Simulation summary

compound, symmetry, case, theory, volume [Å^3/atom]
Au4Cd2Sn3BiSb2, I-42m, -, r2SCAN, 25
ordered AlAs0.5Sb0.5, R-3m, -, PET-OMAD-S (machine-learned potential), 20
NiAuIn2 intermetallic, P4/mmm, at 10 GPa, MACE-MPA-0 (machine-learned potential), 17
Cu3Cd intermetallic, Pm-3m, -, PBEsol, 13
AuInPd2 intermetallic, P4/mmm, -, PBEsol, 16
AsSeCl, C2/m, at 1 GPa, HSE06+D3(BJ), 23
RuRh3Pt4 intermetallic, P4/mmm, -, r2SCAN, 15
barium platinum iodide (Ba2PtI), P21/m, -, PBEsol, 35